Task: estimate the DFT-r2SCAN result for Al substituting for Hf near the a-HfO₂/a-SiO₂ interface (0.2 Å deep in the a-HfO₂ layer measured from interface 2, bonded to 7 O) (remark: one site in one model; shallow levels aren't counted).
Answer: stable defect charge from VBM to CBM of amorphous HfO₂ -1 e